Calculated properties

According to PW91, ScTaPb2Ge2 (C2) (remark: doubtful: it includes the strain energy of another functional's geometry) has a ΔE_mix vs. F222 ScTaGe4 and F222 ScTaPb4 of 89.10 meV per atom.